Computed values

Task: estimate the DD-r²SCANH result for Au1 Br3 Cl1 Ga1 [P1, no. 1].
Answer: theoretical band gap 4.97 eV

Task: estimate the r²SCAN+D3(BJ) result for H2 I1 La1 [R-3m, no. 166].
Answer: volume per atom 20.7 Å³ per atom

Task: estimate the EAM (force field) result for Cu1 Ni2 [P-3m1, no. 164] ((0001)-plane biaxial strain: +1.5%).
Answer: strain-induced change in total energy 5.055 meV atom⁻¹ and avg. in-plane stress (+ = tension) 4.572 GPa

Task: estimate the r2SCAN meta-GGA result for Ag1 Ca2 Pt4 Sb3 [P-4m2, no. 115] (remark: doubtful).
Answer: D(E) averaged from about 0.2 eV below to about 0.2 eV above E_F 0.380 states/eV per atom

Q: What does OFR2 give for Au2 Mn1 [I4/mmm, no. 139]?
A: The volume per atom is 16.2 Å³ per atom.

Q: What does HSE06 hybrid DFT give for Ge2Te5 [C2/m]?
A: The shortest bond length from Te to its first coordination sphere is 2.639 Å and the maximum first-shell Te–neighbour separation r_max is 3.301 Å.

Q: What does SevenNet-l3i5 (machine-learned potential) give for Cu11 Mn3 [C2/m, no. 12]?
A: The arithmetic mean of the Voigt and Reuss shear moduli is 38.42 GPa, the aggregate Young's modulus Y (VRH) is 103.2 GPa, the Poisson's ratio ν_H in the Hill approximation is 0.344, the v_L (polycrystal) is 4.395 km/s, the polycrystalline shear wave velocity is 2.146 km/s and the θ_D from elastic constants is 311.1 K.

Task: estimate the HSE06 hybrid DFT result for Ni1 Pd4 [I4/mmm, no. 139].
Answer: theoretical band gap 0.00 eV